Simulation summary

At the HSE06 on r2SCAN geometries level, an O atom (bonded to 1 In, 1 Ga and 1 Zn; 3.18 Å from the defect) at interstitial H (charge -1; as H on metal; nearest metals In at 1.7 Å, Zn at 2.8 Å, Ga at 3.6 Å and Ga at 3.8 Å) in low-density non-crystalline InGaZnO4 (mass density 4.75 g/cm³) (remark: such values missed their lab check; a learned potential made the glass; usually not the lowest form at this charge) shows a quadrupole coupling C_Q of ¹⁷O of 5.48 MHz.